{"formula": "a-SiO2, surface OH number density = 4.1 per nm²", "case": "etch step (*O)2SiF(OH) + HF(g) + HF(g) → (*O)2SiF2 + HF(g) + H2O(g) (HF replacing OH, with a second HF as the proton's relay), at a site where one Si atom starts bonded to F at 1.59, O at 1.59, O at 1.61, O at 1.63 Å, 1.45 nm² cell", "xc": "r²SCAN+rVV10", "remark": "one patch of a glass that a learned potential made; one site of one small amorphous model; the reference surface relaxed to a lower form; the surface is metastable, as it has a lower form", "length of the new Si-F bond in the product [Å]": 1.58}
{"formula": "H-terminated Si(100)-(2×1) (one H per dimer atom)", "case": "etch step (*Si)2(*SiH)Si(OH) + HF(g) → (*Si)(*SiH)SiF(OH) + *SiH (HF breaking the Si-Si back bond), 1.18 nm² cell", "xc": "r²SCAN+rVV10", "length of the new Si-F bond in the product [Å]": 1.61, "length of the new Si-H bond in the product [Å]": 1.49}
{"formula": "amorphous Si3N4 with NH2 and NH surface densities of 4.3 and 4.3 nm⁻²", "case": "etch step (*N)2(*NH)Si(NH2) + HF(g) + NH3(g) → (*N)2(*NH)SiF + NH3(g) + NH3(g) (HF replacing NH2, with NH3 as the proton's relay), at the Si that starts bonded to N at 1.71, N at 1.71, N at 1.81 and N at 1.85 Å, whose 1.71 Å bond breaks, 1.16 nm² cell", "xc": "r²SCAN+rVV10", "remark": "its edge-sharing tetrahedra may be unusually reactive; one patch of a glass that a learned potential made; one site of one small amorphous model; the surface is metastable, as it has a lower form", "length of the new Si-F bond in the product [Å]": 1.61}